First-principles data

r2SCAN+rVV10 predicts that an F atom (bonded to In of the surface) of reacted XeF2 (split into Xe (with no bond to the surface), F (on P) and F (on In)) on clean (110) surface of InP (surface coverage 0.68 nm⁻²) (remark: other products may be lower) has a bond length between adsorbate F and surface In of 1.98 angstrom and a height along the surface normal, measured from the adsorbate-free slab's topmost heavy atom of 1.3 angstrom.